Computed values

r2SCAN+rVV10, Reuss's bound at 300 K run on La4Gd2Pb2C (I4/mmm) finished: r2SCAN Reuss-averaged bulk modulus at 300 K = 47 GPa
r2SCAN, Reuss's bound at 300 K run on Li2NdIn (Fm-3m) finished: r2SCAN Reuss-averaged bulk modulus at 300 K = 40.1 GPa
r2SCAN+rVV10, Reuss's bound at 300 K run on Sr(OH)2 (Pnma) finished: r2SCAN Reuss-averaged bulk modulus at 300 K = 41.6 GPa